Calculated properties

reaction Co(EtCp)2(g) + 28/3 O3(g) → Co(s) + 14 CO2(g) + 9 H2(g); optB88-vdW//rev-vdW-DF2 (remark: this method missed its lab check, putting depositions too far uphill); electronic reaction energy: -67.79 eV; reaction free energy with each gas at 1 bar (200 °C): -76.49 eV; reaction free energy with each gas at 1 bar (300 °C): -78.05 eV; reaction free energy with each gas at 1 bar (400 °C): -79.62 eV